* 8H-ZnS, (0001) biaxial strain, ε = -1%: GLLB-SC orientationally averaged effective hole mass (harmonic average) 0.475 m₀; vs experiment: unstrained ZnS (phase not stated): hole mass = 0.58 m_e
* monoclinic ZnMgO₂ in Cm: PBEsol shortest O–neighbor distance in the first coordination shell 1.960 angstrom, maximum first-shell O–neighbour separation r_max 1.992 angstrom
* PtTe₂, two-dimensional (2D) nanosheet: HSE06@PBE EA 4.0 eV
* monoclinic Na₂K₂H₄SeS₃ in Cm, +6.75% shear, axes [100] and [010]: LDA orientationally averaged effective hole mass (harmonic average) 0.870 m₀